DFT results

When an ordered In₀.₅Ga₀.₅As₀.₂₅Sb₀.₇₅(11-20) slab (space group P3m1, #156) (4.4 Å thick film) is calculated with DFT (PBEsol), the surface energy is 0.3 J/m².
We ran HSE12s on As4 In2 Sr3 (space group C2/m, #12) (remark: doubtful) and found that its hole mass (harmonic mean over directions) is 0.261 m_e.
We ran hybrid DFT (HSE06) on C7 Ge1 Si8 (space group Amm2, #38) and found that its theoretical widest gap near the Fermi level is 0.618 eV and its theoretical gap between filled and empty levels is 0.618 eV.
When Li_Sn in rutile SnO₂ (1 of 8 replaced) is calculated with PBEsol+SOC (remark: doubtful), the net spin moment of the cell is 2.968 μB and the largest spin moment on one atom is 0.404 μB.
We ran r2SCAN+SOC on a Pd4 Ti4 Zn1(001) slab (space group I4/mmm, #139) (5.7 Å thick film) and found that its density of states within about 0.2 eV of the Fermi level is 1.068 states/eV per atom.
When an ordered In₀.₅Ga₁.₅NAs(010) slab (space group Cm, #8) (7.2 Å thick film) is calculated with hybrid DFT (HSE06), the theoretical band gap is 0.9 eV.
When a Mg1 Pd1 Y1(10-10) slab (space group P-62m, #189) (6.4 Å thick film) is calculated with r2SCAN+D3(BJ)-ATM, the density of states within about 0.2 eV of the Fermi level is 0.779 states/eV per atom.
When the (110) surface of Fe4Co3PtNi2 (space group P4mm) (4.0 Å film) is calculated with DFT (r2SCAN) (remark: doubtful), the net magnetic moment is 2.0 μB per atom.
We ran hybrid DFT (HSE06) on a Ba4 I4 Po1(001) slab (space group C2/m, #12) (10.4 Å thick film) (remark: doubtful: it includes the strain energy of another functional's geometry) and found that its surface energy is 0.1 J/m².
We ran MS0 on Ca1 O4 Ti2 (space group Cmcm, #63) and found that its density of states within about 0.4 eV of the Fermi level is 0.381 states/eV per atom.
When Cd2HgSe3 (space group P21) is calculated with GAM, the theoretical widest gap near the Fermi level is 0.228 eV and the theoretical gap between filled and empty levels is 0.228 eV.
When O_N (site 3 of 3) in Al2 Ga4 N5 P1 (space group R3, #146) (1 of 10 replaced) is calculated with hybrid DFT (HSE06) (remark: doubtful: it includes the strain energy of another functional's geometry), the substitution energy is -0.6 eV.
We ran DFT (LDA) on Sn_Ta in M'-YTaO₄ (1 of 4 replaced) (remark: doubtful: it includes the strain energy of another functional's geometry) and found that its substitution energy is 7.4 eV.
When neutral V_Cd (site 4 of 4) in Cd6 S1 Se5 (space group Cmmm, #65) (pure-element reservoirs, 24-atom supercell) is calculated with DFT (PBEsol), the formation energy is 2.1 eV.
When a film with its surfaces parallel to the (001) planes of Ag5 Sc6 Sn1 (approximately 7 Å thick, {110} in cubic notation, with magnesium replacing the outermost silver) is calculated with DFT (r2SCAN), the density of states within about 0.2 eV of the Fermi level is 1.290 states/eV per atom.
We ran rev-vdW-DF2 on a neutral In-on-Sb antisite in Pd6InSb (space group P4/mmm) (32-atom cell) and found that its density of states within about 0.4 eV of the Fermi level is 0.594 states/eV per atom.
When neutral V_N (site 4 of 6) in N6 Nb1 Ti3 Zr2 (space group Pmm2, #25) (supercell of 48 atoms) is calculated with hybrid DFT (HSE06), the density of states within about 0.4 eV of the Fermi level is 0.313 states/eV per atom.
We ran SevenNet-0 (machine-learned potential) on neutral V_Zn (site 1 of 4) in Hg1 S1 Se2 Zn2 (space group Pm, #6) (pure-element reservoirs, 24-atom supercell) and found that its formation energy is 2.4 eV.
We ran vdW-DF-C09 on Se_N in C1 N2 O2 Y2 (space group P-3m1, #164) (1 of 18 replaced) and found that its theoretical widest gap near the Fermi level is 3.407 eV and its theoretical gap between filled and empty levels is 0.000 eV.
When a Mn1 Nb1 Ru1 Ti1(110) slab (space group F-43m, #216) (8.6 Å thick film) is calculated with DFT (r2SCAN) (remark: doubtful: a missing or small moment may come from starting with too little spin, or none), the mean distance to the nearest neighbour is 2.561 Å, the distance between the film's outermost nuclei is 6.515 Å and the shortest distance between two atoms is 2.448 Å.
When the (101) surface of Hf5Fe4Cu (space group P4/mmm) (9.1 Å film) is calculated with DFT (PBEsol), the surface energy is 2.8 J/m².
We ran DFT (PBEsol) on Lu_Y in Mg1 Sn9 Y2 (space group P4/mmm, #123) (1 of 4 replaced) and found that its substitution energy is 0.5 eV.
We ran DFT (PBEsol) on the (100) surface of LaIr2In2 (space group I4/mmm) (4.3 Å film) and found that its surface energy is 1.1 J/m².
We ran hybrid DFT (HSE06) on ordered Ba₀.₅Ca₀.₅TiO₃ (space group Pmm2, #25) and found that its mean electron effective mass is 0.73 electron masses.
When a Fe2 O7 P2(010) slab (space group C2/m, #12) (11.9 Å thick film) is calculated with DFT (PBEsol) (remark: doubtful: the cells may differ in a second way, such as a distortion that only some of them made, so their differences needn't come from the stated change), the ionization potential is 4.8 eV.
We ran DFT (PBEsol) on TaNb2Ru5 (space group Pbam) and found that its lowest optical phonon at the zone centre (negative if imaginary) is 40.45 cm⁻¹.
We ran HSE12 on a Ba1 Se2 Te1(001) slab (space group C2/c, #15) (7.2 Å thick film) and found that its ionization potential is 5.3 eV.
When Hf_Y in Al5 Ni1 Y1 (space group P4/mmm, #123) (1 of 4 replaced) is calculated with TM (remark: doubtful: it includes the strain energy of another functional's geometry), the substitution energy is 0.2 eV.
We ran HSE12 on a LiC₂HO₂(010) slab (space group P-1, #2) (14.1 Å thick film) and found that its electron affinity is 2.7 eV.
When ordered Al₀.₁₂₅In₀.₂₅Ga₀.₆₂₅As₀.₈₇₅Sb₀.₁₂₅ (space group Pm, #6) is calculated with hybrid DFT (HSE06) (remark: doubtful: it includes the strain energy of another functional's geometry), the energy of mixing from In3Ga5As7Sb and Al3Ga5As7Sb in the Pm structure is 9.423 meV/atom.
When a CuMoO₄-III(100) slab (13.9 Å thick film) is calculated with DFT (PBEsol) (remark: not the ground state; doubtful), the work function is 5.0 eV.
We ran rVV10 on Mo3 S7 Ta1 Te1 (space group P3m1, #156) and found that its density of states within about 0.4 eV of the Fermi level is 0.260 states/eV per atom.